TASK run on gallium substituting for hafnium near the interface of amorphous HfO₂ on amorphous InGaZn₄O₇, interface 2, depth 2.1 Å into a-HfO₂, 8 oxygen neighbors (remark: one site in one model; a metastable level in HSE06; involves a charge at which the stack's own anions bond to each other; the same calculation in HSE06 missed its lab check) finished: ε(+1/0) − E_VBM, a-InGaZn₄O₇ = 1.25 eV
r²SCAN run on interstitial carbon near the interface between amorphous Al₂O₃ and the underlying amorphous InGaZn₄O₇, 0.1 Å into the amorphous Al2O3 from interface 2, bonded to 2 O + 1 Zn at charge +3, bonded to 1 Ga + 1 O + 1 Zn at charge 0 (remark: one site in one model; one charge is only metastable; includes a wider rearrangement of the stack; the defect moves or rebonds away from this site; the same calculation in HSE06 missed its lab check) finished: ε(+2/+1) − E_VBM, a-InGaZn₄O₇ = 3.59 eV, ε(+2/0) − E_VBM, a-InGaZn₄O₇ = 2.74 eV